Calculated properties

We ran PBE on Li2HgSiTe4 (space group I-42m, tetragonal) (remark: doubtful) and found that its directional harmonic mean hole mass ⟨1/m_h*⟩⁻¹ is 1.131 m_0. We ran LDA on Si5C3Ge2 (space group Imm2, orthorhombic) (remark: doubtful: it includes the strain energy of another functional's geometry) and found that its formation energy per atom is 0.1 eV atom⁻¹.